Calculated properties

formula, space group, system, functional, remark, result
zinc-blende boron arsenide, -, "Zn interstitial, q = +2, without phonon-carrier scattering", PBEsol (partly with r2SCAN force constants) + T-matrix and Boltzmann transport, the same calculation in r2SCAN missed its lab check on dopants that give free carriers, defect concentration for a 10% reduction in lattice thermal conductivity at 300 K 4.2e+17 cm⁻³; defect concentration for a 50% reduction in lattice thermal conductivity at 300 K 4.6e+18 cm⁻³
wurtzite ZnO co-doped with Li (16.7% of cation sites) and B (16.7% of cation sites), -, "zero pressure, single Zn32Li8B8O48 SQS realization, lowest switching path found with all atoms free to move independently, 48 f.u.", HSE06 on r2SCAN+rVV10 geometries, not checked against measurements, energy barrier for polarization reversal 59.7 meV per formula unit
wurtzite-phase ZnO in which sulfur occupies 2.08% of the anion positions, -, "supercell of Zn48O47S, σ_ij = 0 for all components", HSE06, this method missed its lab check, calculated electronic band gap (counting any defect levels) 2.42 eV
OH-terminated amorphous HfO2 (6.7 OH nm⁻²), -, "(tert-butyl)(dimethylamino)dimethylsilane adsorbed, slab cell with a surface area of 1.19 nm²", transition-state theory on HSE06-D3(BJ)//r2SCAN+rVV10, not checked against measurements; one patch of a glass that a learned potential made, Arrhenius activation energy of molecular desorption at 250 °C 1.22 eV; log10 of the molecular desorption rate constant in s⁻¹ at 150 °C 4.8; log10 of the molecular desorption rate constant in s⁻¹ at 250 °C 7.6; log10 of the molecular desorption rate constant in s⁻¹ at 350 °C 9.5; log10 of the molecular desorption rate constant in s⁻¹ at 450 °C 10.8
β-silicon nitride, -, "substitutional H on the N site, RTA solution at T = 300 K, free-carrier scattering omitted, 1x10^20 defects per cm^3 at threefold-axis N sites (2c), net charge +2 each", r2SCAN + T-matrix and Boltzmann transport, "this method missed its lab check on dopants that give free carriers; the defect's scattering is probably a little low; this method makes the pure crystal's conductivity far too high; rough, as a distortion around the defect is nearly unstable", frequency below which phonons contribute 50% of κ_L 3.2 THz; phonon mean free path ℓ at which the normalised accumulated κ is 50% 410 nm
F_i in a-In2O3, -, "at a site where it rests at charge -1 as a fluoride ion, with F bonded to In at 2.24 Å, In at 2.40 Å, In at 2.41 Å, In at 2.58 Å, Fermi level at the conduction band minimum, against ½F2", DD-PBE0, a learned potential made the glass; not checked against measurements; one site in one model, charged-state formation energy (q = -1) -3.58 eV
wurtzite aluminum nitride, "P63mc, #186", "substitutional Ni on the Al site, overall spin moment 3 μB when the defect charge is 0, 2 μB when it is -1", DD-r2SCAN, such values missed their lab check, "vertical luminescence energy for conduction-band electron capture, initial defect charge 0 3.39 eV; vertical photoionization energy for electron emission from charge state -1 4.85 eV; vertical luminescence energy for valence-band hole capture, initial defect charge -1 1.79 eV; vertical photoionization energy for hole emission from charge state 0 3.26 eV"
sinoite (disilicon dinitride oxide), -, "oxygen divacancy (V_O–V_O), charge-state-specific ground-state geometry", r2SCAN, the supercell may bias an open shell's anisotropy; not checked against measurements, "linear strain dependence of the formation energy under in-plane biaxial tension on (001), defect charge -1, Fermi level pinned at the valence band edge 375 meV/%; formation energy strain slope, uniaxial tension ∥ [100], q = -1, E_F − E_VBM = 0 289 meV/%"